Calculated properties

Crystal; Symmetry; System; Theory; Remark; Formation energy [eV per atom]
tetragonal CdGeK2Se4; I-42m, No. 121; -; SCAN; doubtful: it includes the strain energy of another functional's geometry; -0.9
Au3Ag2In2; C2/m; -; PET-MAD-S 1.6 (machine-learned potential); -; -0.1
Ta2WN3; P-6m2; -; LDA; doubtful: it includes the strain energy of another functional's geometry; -1.4
cubic PdPtSc2; Fm-3m, No. 225; -; PBEsol; -; -1.1
tetragonal N4Nb4Ta3VZr4; I4mm, No. 107; -; r²SCAN; -; -0.9
orthorhombic AlGaInSb3; Amm2, No. 38; -; PET-OMat-S (machine-learned potential); -; 0.1
monoclinic Mo4S10W; Cm, No. 8; 2D slab, 1-layer slab; BEEF-vdW; doubtful: it includes the strain energy of another functional's geometry; -0.8
monoclinic Mg2S3Se2TeZn4; Cm, No. 8; -; PBEsol; -; -0.8